Calculated properties

When a neutral In-on-Bi antisite in rhombohedral In5Bi (space group R32, rhombohedral) (24-atom cell) is calculated with GGA-PBEsol, the D(E) averaged from about 0.4 eV below to about 0.4 eV above EF is 0.489 states/eV per atom. We ran HSE on a neutral Pt-on-Mg antisite in orthorhombic MgSc3Pt2 (space group Pmc21, orthorhombic) (24-atom cell) and found that its D(E) averaged from about 0.4 eV below to about 0.4 eV above EF is 0.604 states/eV per atom. When monoclinic Ru2Ga (space group P21/m, monoclinic) is calculated with GGA-PBEsol (remark: doubtful: it relaxed to a cell whose proportions differ from the given one's by over 8%), the D(E) averaged from about 0.4 eV below to about 0.4 eV above EF is 0.792 states/eV per atom. We ran r2SCAN+rVV10 on an Al-for-Pd substitution in cubic PdSe2 (1 in 8) and found that its D(E) averaged from about 0.4 eV below to about 0.4 eV above EF is 0.553 states/eV per atom.